First-principles data

According to DFT-r2SCAN, rhombohedral ordered InAl0.75Ga0.25O3 (space group R3) (remark: doubtful: it includes the strain energy of another functional's geometry) has an excess enthalpy over a mechanical mixture of R3c InAlO3 and R3c InGaO3 of 3.453 meV per atom.